First-principles data

r2SCAN predicts that diffusion of gallium along a Σ7 (321)[1̄11] symmetrical tilt grain boundary in face-centered cubic aluminum (remark: this method missed its lab check) has a migration energy of the Ga–vacancy pair on Al sites along [1̄11] of 0.58 eV and a migration energy of the Ga–vacancy pair on Al sites along [14̄5] of 0.58 eV.